Computed values

According to HSE12s, the (001) surface of sodium copper zirconium sulfide Na<sub>2</sub>Cu<sub>2</sub>ZrS<sub>4</sub> in C2/m, monoclinic (film thickness 19.5 Å) (remark: doubtful: the run may have ended in a false, metastable or unconverged electronic or spin state) has an IP of 3.40 eV. At the HSE06 level, the (100) surface of TaRuO4 in I41md (10.2 Å film) shows an IP of 6.03 eV. According to r2SCAN, a two-dimensional structure of CoTeBr in C2/m, monoclinic (1 layer thick) has an IP of 5.60 eV. According to PBEsol, the (010) surface of Ba3Cu2O5 in Immm (4.0 Å film) has an IP of 3.25 eV. According to r2SCAN+D3(BJ), a two-dimensional structure of ZrS<sub>2</sub>Br<sub>2</sub> in C2/m, monoclinic (2-layer slab) has an IP of 6.37 eV. At the HSEsol level, a two-dimensional structure of phosphorus (P) in P-3m1, trigonal (1 layer thick) shows an IP of 6.72 eV. At the HSE06 level, the (100) surface of tetragonal double perovskite barium yttrium tantalate (film thickness 11.8 Å) shows an IP of 6.45 eV. According to SCAN, the (100) surface of Li2SrAsH in Cmcm (4.2 Å film) has an IP of 3.65 eV. At the HSE06 level, the (110) surface of cesium strontium tin sulfide Cs<sub>2</sub>SrSn<sub>2</sub>S<sub>4</sub> in C2/m, monoclinic (film thickness 7.9 Å) shows an IP of 4.25 eV. According to PBEsol, a (11-20)-cut slab of sodium actinium telluride NaAcTe<sub>2</sub> (~9 Å thick ({110} of the parent cubic lattice), outermost Ac replaced by Sb) has an IP of 5.07 eV. At the r2SCAN level, the (11-20) surface of lithium radium iron fluoride LiRaFeF<sub>6</sub> in P312, trigonal (film thickness 5.3 Å) shows an IP of 7.09 eV. According to r2SCAN, a neutral Te<sub>In</sub> center in a sheet of gold indium telluride AuInTe<sub>2</sub> (32 atoms per supercell) has an IP of 5.02 eV. According to r2SCAN, the (11-20) surface of sodium cadmium phosphide NaCd<sub>4</sub>P<sub>3</sub> in R-3m, rhombohedral (film thickness 6.5 Å) has an IP of 4.79 eV. According to HSE06, the (110) surface of NaBa2O6I in Fm-3m (5.9 Å film) has an IP of 6.39 eV. At the mBEEF level, the (110) surface of rubidium gold carbide RbAuC<sub>2</sub> in P4/mmm, tetragonal (film thickness 6.3 Å) shows an IP of 5.10 eV. At the r2SCAN level, the (100) surface of Fr2RbNbTe4 in I-42m (13.8 Å film) (remark: doubtful: the cells may differ in a second way, such as a distortion that only some of them made, so their differences needn't come from the stated change) shows an IP of 4.99 eV.